Simulation summary

| compound | space group | functional | magnetic moment [μB per atom] |
|---|---|---|---|
| FeGa3O6 | P21/m | r²SCAN+U | 0.00 |